First-principles data

reaction Mo(N(CH3)2)(NH3)* → Mo(N(CH3)2)* + NH3* on Mo/N-terminated β-Mo2N(001) by harmonic transition-state theory on rev-vdW-DF2 (remark: this method missed its lab check on barriers; the program warned about an electronic state) → log10 of the reverse rate constant in s⁻¹ at 300 °C, per site at unit coverages 7.3
H2_ad → 2 H_ad on Rh(111) with a preadsorbed O layer of 11.9 atoms nm⁻², lateral cell area: 1.01 nm² by RPBE//rev-vdW-DF2 (remark: the reactant is unbound in this method, so this means little) → reaction barrier measured from the adsorbed reactant 0.21 eV
amorphous phase of InGaZnO4 (270 K/ps quench), O atom (bonded to 1 Ga and 2 Zn at 1.83 to 2.02 Å), defect-free, melt-quenched sample 7 by r2SCAN with semicore states (remark: such values missed their lab check; a learned potential made the glass) → ¹⁷O quadrupolar coupling constant C_Q 4.42 MHz
AlAs, H interstitial (H_i), N_defect = 1e20 cm^-3, charge state +1, free-carrier scattering omitted by PBEsol (partly with r2SCAN force constants) + T-matrix and Boltzmann transport (remark: the same calculation in r2SCAN missed its lab check on dopants that give free carriers; the defect's scattering is probably a little low; rough, as an atom is too loosely held to be harmonic) → relative reduction in κ_ph (300 K) 71 %, defect-induced thermal resistivity at room temperature 34 m K/kW
clean silicon (001) 2×1 surface with SB steps of the rebonded type, reaction PH3(g) → PH2* + H* (dissociative adsorption) at two neighbouring rebonded atoms at a step's foot (bare Si and bare Si), lateral cell area of 4.73 nm² by transition-state theory on rev-vdW-DF2//r2SCAN+rVV10 (remark: r2SCAN+rVV10 missed its lab check on barriers; other bonds change too; the steps were kept buckled, though a level form with spins is lower in some methods) → log10 of the rate coefficient in s⁻¹ for crossing the barrier out of the adsorbed state at 400 °C 11.2, log10 of the rate coefficient in s⁻¹ for crossing the barrier out of the adsorbed state at 600 °C 11.5, log10 of the rate coefficient in s⁻¹ for crossing the barrier out of the adsorbed state at 800 °C 11.6, log10 of the rate coefficient in s⁻¹ for crossing the barrier out of the adsorbed state at 1000 °C 11.8
orthorhombic NiSi [Pnma], Zr dopant on a Ni site (Zr_Ni) by RPBE (remark: not checked against measurements) → lowest eigenvalue of the elastic dipole tensor (positive for lattice expansion) 14.1 eV, intermediate eigenvalue of the elastic dipole tensor (positive for lattice expansion) 15.4 eV, maximum eigenvalue of the elastic dipole tensor P_ij (positive = expansive) 18.5 eV
free-standing ZrO2 slab (parent phase: antipolar orthorhombic Pbca, orientation: (100), cation layers: 6), indexed with a = 10.1 Å, b = 5.3 Å, c = 5.1 Å, coverage of 4 H2O per 27 Å² on each surface by r2SCAN+rVV10 (remark: not checked against measurements) → mean bond distance from surface O to its 4 nearest-neighbor cations 2.18 angstrom, average q_Bader of surface O bound to 4 cations -1.35 e, mean OH–cation bond distance for surface OH with 1 cation neighbour 2.03 angstrom, mean Bader charge of surface μ_1-OH -0.66 e, average bond length d_avg between surface OH and its 2 coordinating cations 2.15 angstrom, average Bader charge on surface OH groups coordinated to 2 metal atoms -0.68 e
sapphire (Al2O3), C dopant on an O site (C_O), charge -1, spin 1/2, about C2 symmetry, nucleus: O with 4 Al at 1.84 to 1.99 Å, 2.79 Å from the atom with the most spin, mean of 2 alike by PBEsol on HSE06 geometries → ¹⁷O Fermi contact term -3.02 MHz, ¹⁷O dipolar hyperfine coupling T (A∥ = a_iso + 2T) -2.06 MHz, eQV_zz/h at the ¹⁷O nucleus 2.77 MHz, net unpaired spin inside the atomic Voronoi polyhedron 0.013 electrons
amorphous SiO2 with 4.1 OH per nm², reaction O-H* + MoCl5 → O-MoCl4* + HCl at a full inhibitor layer of pinacolborane (bound by HBpin + H* → BC6H12O2* + H2; 2.8 per nm²), less one molecule per cell,, 1.45 nm² cell by r2SCAN+rVV10 (remark: not checked against measurements; one patch of a glass that a learned potential made; the slab has a lower form) → energy of the transition state with respect to the separated reactants 0.29 eV, E_a from the adsorbed state 1.04 eV, ΔE‡ shift of the TS level by the inhibitor (inhibited − uninhibited, best site on each) 0.70 eV, adsorbed-product state energy with respect to the isolated reactants -0.07 eV, reaction energy between isolated reactants and isolated products 0.35 eV
added Rh atom in a-ZrB2, relaxed from the largest voids, site-averaged by r2SCAN meta-GGA (remark: a learned potential made the glass) → atoms-in-molecules (AIM) charge on Rh in its relaxed site -0.93 e, Bader volume of Rh at its equilibrium site 17.4 Å3, Rh magnetic moment at the energy minimum 0.0 μ_B, equilibrium distance between Rh and the closest atom 2.09 angstrom
CF4 adsorbed on chlorinated rutile TiO2(110), with 2.6 terminal Cl and 2.6 bridging Cl per nm², coverage 0.87 per nm², intact by RPBE-D3//r2SCAN+rVV10 (remark: not checked against measurements; depends on the slab's thickness) → E_ad (negative values indicate attraction to the surface) -0.15 eV
Sn at the coincidence interface of Cu(111) with β-Si3N4(0001), one solute atom per 0.50 nm², matched at 9:1 surface cells, rotated by 0°, Si3N4 strained by -0.3% and -0.3% by RPBE (remark: the same calculation in r2SCAN missed its lab check; an idealized interface, with no sites tried inside the Si3N4; the conductor would break within itself first; the fracture surfaces are metastable; includes a transfer of charge that parted faces wouldn't have) → change in Griffith work of interfacial separation per solute atom (Rice-Wang, negative if embrittling), solute on the Si3N4 fracture surface -0.52 eV
the aqueous cleavage of the Si-N bond of Si(NH2)F2-N(SiH3)2 (a cluster model of silicon nitride) by water (helped by H3PO4), 3 further explicit waters, etchant at 1 mol/L, associative path by ωB97M-V/C-PCM//B3LYP-D4 (remark: this method missed its lab check; probably overstates the barrier, as another protonated group would leave first; ωB97M-V's Si-N barriers are far below those from measured etch rates) → Δ‡G at 25 °C (greatest increase from the reactants or any preceding local minimum, counting those off the path) 75.8 kJ/mol, log10 of the Eyring rate constant per bond (s⁻¹) at 25 °C and 1 M etchant -0.5
amorphous Ga2O3, O atom (bonded to 3 Ga; 3.48 Å from the defect) at interstitial H (charge -1; as a hydroxyl; nearest metals Ga at 2.5 Å, Ga at 2.6 Å, Ga at 2.6 Å, Ga at 2.7 Å and Ga at 3.0 Å) by r2SCAN meta-GGA (remark: such values missed their lab check; a learned potential made the glass; metals trap two of the electrons, and in HSE06 such forms are almost never as stable as charge +1) → ¹⁷O quadrupolar coupling constant C_Q 5.71 MHz, asymmetry η_Q of the quadrupole coupling tensor 0.49
a-In–Ga–Zn–O with cation ratio In:Ga:Zn = 10:1:1, H atom (neighbours In at 1.92 Å (which has 5 O), In at 1.98 Å (5 O); nearest O at 2.46 and 2.51 Å) at interstitial H (charge -1; as H on metal; nearest metals In at 1.9 Å, In at 2.0 Å, Ga at 2.8 Å, Ga at 3.0 Å and In at 3.1 Å) by HSE06 on r2SCAN geometries (remark: such values missed their lab check, which had only other elements; a learned potential made the glass; usually not the lowest form at this charge) → ²H quadrupolar coupling constant (C_Q) 0.032 MHz, asymmetry η_Q of the quadrupole coupling tensor 0.86
P impurity at the hcp Ru (11-21)[1-100] symmetric tilt GB, occupying Ru lattice sites, 2.39 solutes per nm² by LAK + Landauer transport (remark: the same calculation in r2SCAN missed its lab check on pure metals' clean boundaries; may not be converged) → excess specific resistance relative to the clean boundary 0.216 fΩ m², RA product 0.614 fΩ m², average probability of electron reflection 49.1 %, ballistic Landauer conductance per unit area 0.7995 ×10¹⁵ S/m²
LiRhSn4 [I4/mcm], r2SCAN structure by r2SCAN with spin–orbit coupling + Boltzmann transport with a constant relaxation time (remark: the same calculation in r2SCAN missed its lab check on Hall coefficients for a constant mean free path; a component's sign depends on the scattering that is assumed; may not be converged; so anisotropic that a polycrystal's value can lie far from the mean) → ordinary Hall coefficient for B ∥ a and ω_cτ ≪ 1 at 295 K (R_H < 0 for electrons) 1.31 ×10⁻¹⁰ m³/C, normal Hall coefficient at 295 K in a weak magnetic field parallel to c (negative for n-type conduction) -4.22 ×10⁻¹⁰ m³/C, directionally averaged low-field Hall coefficient R_0 at T = 295 K -0.538 ×10⁻¹⁰ m³/C
the reaction HCl* + O* → OH* + Cl* on Mo(110) by harmonic transition-state theory on r2SCAN+rVV10//rev-vdW-DF2 (remark: the same calculation in rev-vdW-DF2 missed its lab check on barriers; no saddle, as the path falls straight to the products) → log10(k_f/s⁻¹) at 200 °C, per site at unit coverages 13.0, log10(k_f/s⁻¹) at 300 °C, per site at unit coverages 13.0, log10(k_f/s⁻¹) at 400 °C, per site at unit coverages 12.9, log10 of the reverse rate constant in s⁻¹ at 300 °C, per site at unit coverages 2.2
gas-phase reaction Mo(CO)5 + SiF(OH)(OSiH3)2 → MoH(OSiF(OSiH3)2)(CO)5, second reactant: a molecular model of a silanol beside a fluoride; surface modeled: silica by transition-state theory with Eckart tunneling on ωB97M-V//ωB97X-D3(BJ) (remark: not checked against measurements) → log10 of the per-collision reaction probability at 100 °C in the high-pressure limit -15.7, log10 of the per-collision reaction probability at 200 °C in the high-pressure limit -14.0, log10 of the per-collision reaction probability at 300 °C in the high-pressure limit -12.8, log10 of the per-collision reaction probability at 400 °C in the high-pressure limit -11.9
bare RuAl (110) substrate, surface Al atom (bonded to 6 Ru and 4 Al, and to 2 Co of the adsorbate; 0.1 Å below the adsorbate-free surface's top heavy atom) beside reacted dicobalt hexacarbonyl tert-butylacetylene (split into C10H9Co2O4 (on Al and Ru), 2 × CO (on Ru) and H (on Ru)), at a coverage of 1.00/nm² by r2SCAN+rVV10 (remark: other products may be lower) → shortest Al–Ru bond length 2.50 angstrom, length of the longest aluminum–ruthenium bond 2.70 angstrom, shortest Al–Al bond length 2.85 angstrom, maximum Al–Al bond length 3.00 angstrom, shortest Al–Co_ads bond distance 2.46 angstrom, maximum Al–Co bond distance to the adsorbate 2.53 angstrom
substrate-free HfO2 film with a thickness of 2 cation layers, cut parallel to the (111) plane of the polar Pca21 crystal, polar c axis, 4 O replaced by 2 F apiece on each surface per 45 Å² cell, faces labeled by the as-cut polarization by r2SCAN+rVV10 (remark: not checked against measurements; the film left that phase as it relaxed, and what it became depends on the search; the phase may yet survive in DFT) → mean bond length of F bound to 1 cation (at the polarization's positive face) 1.90 Å, mean Bader charge of F bound to 1 cation (at the polarization's positive face) -0.67 e, average M–F_2c bond length on the positive polar face 2.13 angstrom, average q_Bader of F bound to 2 cations (P+ face) -0.73 e, average M–F_3c bond length on the positive polar face 2.23 angstrom, average q_Bader of F bound to 3 cations (P+ face) -0.76 e
gaseous YH(OEt)2⁺, doublet, cation of: diethoxohydridoyttrium by ωB97X-D3(BJ) → Y Hirshfeld charge 1.20 e, Hirshfeld net atomic charge of the lone H substituent at the central Y 0.14 e, Hirshfeld charge on each ethoxo ligand -0.17 e, Hirshfeld spin population on the Y atom 0.14, unpaired spin population on the terminal H of the central Y from Hirshfeld analysis 0.85, Hirshfeld spin population on each ethoxo ligand 0
one Cr atom on free-standing monolayer 1H-WS2 with O in place of one S of the upper face by HSE06+rVV10 on r2SCAN+rVV10 geometries (remark: the same calculation in r2SCAN+rVV10 missed its lab check) → −ΔE_ads at the most stable site, relative to the free atom 0.89 eV, most favourable site energy, adatom on the perfect sheet taken as zero -0.06 eV
third transition state in the aqueous cleavage of the Si-N bond of Si(OSiH3)(NH2)2-NHSiH3 (a cluster model of silicon oxynitride) by acid hydrolysis with H3O⁺, 3 further explicit waters, etchant at 1 mol/L, associative path; at this point: 2 H transfers by ωB97M-V/SMD//B3LYP-D4 → Si-N Wiberg bond order (bond to the leaving group) 0.78, intrinsic atomic orbital partial charge on the central silicon atom 1.77 e, leaving N atom charge (IAO) -1.17 e
short-circuited Mo(110)/Pca2_1-Hf0.5Zr0.5O2(001)/Mo(110) heterostructure, 8 cation planes thick, ordered alloy, bcc Mo strained to fit the film, abrupt single-domain model, polarization counted from cubic fluorite, with Ti in place of all the outermost cations at its top interface, polarized toward the top interface, planes counted from the interface that the polarization points away from by r2SCAN+rVV10 (remark: not checked against measurements) → average cation charge from Bader analysis in cation layer 1 2.46 e, average cation charge from Bader analysis in cation layer 2 2.67 e, average cation charge from Bader analysis in cation layer 3 2.67 e, average cation charge from Bader analysis in cation layer 4 2.67 e, average cation charge from Bader analysis in cation layer 5 2.67 e, average cation charge from Bader analysis in cation layer 6 2.67 e
Sc2AlSi2 [P4/mbm], at the r2SCAN equilibrium geometry by HSE06 hybrid DFT → product of bulk resistivity and electron mean free path for current along a, with constant mean free path 24.6 ×10⁻¹⁶ Ω m², c-axis ρ₀λ figure of merit in the constant-mean-free-path approximation 20.0 ×10⁻¹⁶ Ω m², ρ_0λ from the directionally averaged conductivity in the constant-mean-free-path approximation 22.9 ×10⁻¹⁶ Ω m²
180° ferroelectric domain wall lying in the (11-20) plane of wurtzite ZnS, armchair inversion domain boundary, +2% biaxial strain perpendicular to the c axis by DFT (PBEsol) (remark: not checked against measurements) → domain-wall energy 153.1 mJ/m², ΔE‡ for a one-step displacement of the whole domain wall, per wall area 121.4 mJ/m², ΔP between the adjacent domains 122.8 μC/cm²
ZrN [Fm-3m], vacancy-mediated migration of Ti, Zr-site substitutional–vacancy pair, vacancy also on the Zr site by RPBE on r2SCAN geometries (remark: not checked against measurements) → E_b(solute–vacancy), with E_b > 0 for attraction 0.09 eV
α-tin(II) oxide, tin-site rhenium by DD-RSH-CAM (remark: an unsure finite-size correction; spin-orbit coupling matters here, and is left out; less sure for a partly filled d or f shell; the host's gap may be too wide; this method missed its lab check) → (+/0) CTL above the VBM 0.20 eV, (+/0) CTL below the CBM 0.30 eV
Ir(MeCp)(cod) adsorbed on Ir(211) precovered with 7.7 O per nm², 1.82 nm² cell, cod: 1,5-cyclooctadiene by r2SCAN+rVV10//rev-vdW-DF2 (remark: the same calculation in rev-vdW-DF2 missed its lab check on clean surfaces; an adsorbed state may be short-lived; it binds differently on the clean surface) → coverage-induced change in adsorption energy from the clean surface (positive if weaker) 2.31 eV
the gas-phase reaction InCl2(hfac) → InCl2 + hfac, hfac: hexafluoroacetylacetonato by PBE0-D3(BJ) → In-O internuclear distance to the outgoing ligand in the undissociated reactant 2.125 angstrom, Σ(Wiberg-Mayer bond orders) to the leaving ligand 0.82, net Bader charge on the leaving group in the reactant -0.68 e, D_e (frozen fragment geometries) 404 kJ/mol
W [Im-3m], jump of one solute Zr atom into a neighboring W vacancy, 2.74 Å jump with fractional vector 0.5, 0.5, 0.5 by RPBE + a wind-force scattering model (remark: the same calculation in r2SCAN missed its lab check; its sign is often wrong in transition metals) → electron-wind coefficient K = Z*_wind ρ for current along the jump (negative for a push along the electron flow) 50 μΩ·cm